First-principles data

- rhombohedral ordered Sc0.6Al0.4N (R-3m), (0001) biaxial strain, ε = -3%: AM05 energy difference ΔE with respect to the unstrained lattice 33.39 meV per atom, average in-plane normal stress (+ tensile, − compressive) -18.38 GPa
- orthorhombic TlGaSeTe (Fmmm), +2% strain along [100], no Poisson relaxation: PET-OMat-S (machine-learned potential) energy difference ΔE with respect to the unstrained lattice 2.531 meV per atom, uniaxial stress (tension positive) 1.330 GPa
- SbAlP2 (R3m): PET-MAD-S 1.6 (machine-learned potential) atomic volume 26.7 A^3/atom
- delafossite CuInO2 (R-3m), +1.5% biaxial strain in the (11-20) plane: GGA-PBEsol energy difference ΔE with respect to the unstrained lattice 5.065 meV per atom, average in-plane normal stress (+ tensile, − compressive) 3.932 GPa
- monoclinic VSnS4 (P2/m), (100) biaxial strain, ε = +3%: PBE+D3(BJ) atomic volume 20.1 A^3/atom
- trigonal SrGaSnH (P3m1), with the lattice vectors of SrGaGeH: PET-OMAD-S (machine-learned potential) lowest optical phonon frequency at Γ (imaginary shown as negative) 135.3 cm^-1
- tetragonal Ba2ZrTaO6 (P4/mmm), +2% strain along [100], no Poisson relaxation: GGA-PBE density of states within about 0.2 eV of the Fermi energy 0.205 states/eV per atom, energy difference ΔE with respect to the unstrained lattice 4.826 meV per atom, uniaxial stress (tension positive) 5.475 GPa
- monoclinic ordered Al0.5In0.5N (Cm), (001) biaxial strain, ε = +1.5%: GGA-PBEsol (remark: without LO-TO splitting) highest optical phonon frequency at Γ 688 cm^-1
- aluminium antimonide (AlSb), with the lattice vectors of GaSb: PBE0 calculated direct band gap 3.054 eV; vs expt.: AlSb (F-43m): smallest direct gap 2.22 eV (single crystal, 300 K, p-type, electroreflectance)
- β-nickel monoaluminide: r²SCAN density of states within about 0.2 eV of the Fermi energy 0.404 states/eV per atom, ⟨vF⟩ 7.487 10⁵ m/s
- tetragonal Sr2TiSnO6 (I4/m): LDA atomic volume 12.2 A^3/atom
- AgZn2InSe4 (Pm), -3.6% biaxial strain in the (001) plane: LDA atomic volume 23.3 A^3/atom
- tetragonal Ba2SnPbO6 (P4/mmm): SevenNet-l3i5 (machine-learned potential) GH 71.58 GPa, Young's modulus E in the Hill approximation 178.0 GPa, elastic modulus C11 222.1 GPa, elastic modulus C12 62.66 GPa, elastic modulus C13 62.95 GPa, elastic modulus C33 220.4 GPa
- CuAu-ordered copper indium disulfide, -1% [100] uniaxial strain: PET-OMAD-S (machine-learned potential) energy difference ΔE with respect to the unstrained lattice 0.481 meV per atom, uniaxial stress (tension positive) -0.740 GPa
- tetragonal RuCoNiSi6 (I4mm): GGA-PBE density of states within about 0.2 eV of the Fermi energy 0.399 states/eV per atom
- δ-niobium mononitride: GGA-PBEsol ΔHf -1.20 eV per atom; vs expt.: NbN (phase not stated): formation enthalpy -235.9 kJ/mol (298 K)